Calculated properties

formula; symmetry; case; theory; remark; surface energy [J/m²]
MnCoAl2; No. 123; (102) surface; DFT (r2SCAN); -; 1.94
LaCoSi2; No. 166; (10-17) surface, spin polarization neglected; DFT (r2SCAN); -; 1.47
BiMnO(BO3); No. 62; (100) surface; r2SCAN+U; -; 0.65
Ag3SbS4; I-42m; (110) surface; r2SCAN+rVV10; -; 0.46
Zn2MnO3; No. 8; (910) surface; r2SCAN+U; -; 1.12
Co2SiO4; No. 122; (110) surface; DFT (r2SCAN); -; 1.08
NaInS2; No. 166; (10-14) surface; DFT (r2SCAN); -; 0.34
Ti4FeCoPd3Sn4; No. 105; (101) surface; DFT (r2SCAN); -; 1.66
Cs2MnVSe4; No. 93; (102) surface; r2SCAN+rVV10; may be polar; 0.41
alpha′-FeCo; -; (100) surface; DFT (r2SCAN); -; 2.97
Ni12Ga7GeAs4; No. 1; (011) surface, spin polarization neglected; DFT (r2SCAN); -; 1.46
LiNbO3-type FeInO3; -; (01-12) surface; DFT (r2SCAN); -; 1.27
V3B4; No. 71; (112) surface; DFT (r2SCAN); -; 3.05
YCrS3; No. 62; (001) surface; r2SCAN+rVV10; -; 1.07
V3MnC2; No. 7; (101) surface; DFT (r2SCAN); -; 2.98
HgZnSn2Sb4; No. 82; (101) surface; r2SCAN+rVV10; -; 0.57